GGA-PBEsol run on Dy₂ScGe₂ (space group P4/mbm, tetragonal), compare: mixture (remark: 4f moments left out) finished: largest moment on an atom in PBEsol = 0.00 μB